DFT results

formula & space group & functional & result \\
\hline
F4 O2 V3 & P4₂/mnm & DFT (r2SCAN) & volume per atom 11.2 Å^3/atom \\
CaSn3Se4 & Pm-3m & r2SCAN+rVV10 & net spin moment 0.00 μB per atom \\